DFT results

Formula	Case	Method	Remark	¹⁷O quadrupolar coupling constant C_Q [MHz]
non-crystalline In–Ga–Zn oxide with [In]:[Ga]:[Zn] = 1:1:4	O atom (bonded to 2 In, 1 Ga and 1 Zn at 1.84 to 2.17 Å), sample 6, generated by quenching, no defect introduced	r2SCAN with semicore states	such values missed their lab check; a learned potential made the glass	-2.24